Computed values

orthorhombic Co5Fe3 (Pmm2), (010) plane strained biaxially by -1.6% / DFT-PBEsol (remark: doubtful) / volume: 9.9 Å³/atom